Calculated properties

amorphous In2O3 with an amorphous HfO2 overlayer, model's only O atom bonded to two Hf and two In in the amorphous In2O3 in a stack / PBEsol on HSE06 geometries (remark: atoms' shifts narrowly missed their lab check; one small model of the interface) / initial-state O 1s core-level shift relative to the mean line inside amorphous In2O3 0.20 eV
amorphous mixed oxide of indium, gallium and zinc in the atomic proportions 5:1:6, O atom (bonded to 4 Zn; 2.89 Å from the defect) at interstitial H (charge -1; as H on metal; nearest metals Zn at 1.7 Å, In at 2.0 Å, In at 2.8 Å, In at 3.0 Å and Zn at 3.1 Å) / r2SCAN (remark: not checked against measurements; a learned potential made the glass; usually not the lowest form at this charge; without the cell's charged background, about 0.2 eV higher per unit of positive charge; with the core hole its sign may differ) / initial-state contribution to the O 1s binding energy shift from the average over O atoms in the defect-free film -0.08 eV / initial-state ΔBE(O 1s) vs. the same atom without the defect -0.07 eV
amorphous indium-zinc oxide (1:2 In:Zn), O atom (bonded to 1 In and 3 Zn; 2.99 Å from the defect) at an O vacancy holding one H (charge -1; as H on metal; the missing O was bonded to 4 In; nearest metals In at 1.9 Å, In at 2.2 Å, In at 2.3 Å, In at 2.7 Å and Zn at 2.9 Å) / r2SCAN (remark: not checked against measurements; a learned potential made the glass; it may ionize in a larger cell; metals trap two of the electrons, and in HSE06 such forms are almost never as stable as charge +1; without the cell's charged background, about 0.2 eV higher per unit of positive charge; with the core hole its sign may differ) / initial-state contribution to the O 1s binding energy shift from the average over O atoms in the defect-free film -0.14 eV / initial-state ΔBE(O 1s) vs. the same atom without the defect 0.00 eV
amorphous In-Ga-Zn oxide (In:Ga:Zn = 1:3:2), O atom (neighbours Ga at 1.86 Å (which has 4 O), Ga at 1.92 Å (5 O), In at 2.13 Å (5 O)), defect-free, quenched sample 7 / r2SCAN (remark: not checked against measurements; a learned potential made the glass) / initial-state contribution to the O 1s binding energy shift from the average over O atoms in the defect-free film 0.10 eV